First-principles data

gaseous MnI(CO)2⁺, sextet, cation of: dicarbonyliodomanganese | ωB97X-D3(BJ) | r(Mn-I): 2.447 angstrom | distance from central Mn to ligand C: 2.286 angstrom | angle between two Mn–C bonds: 117 degrees | C–Mn–I interatomic angle: 122 degrees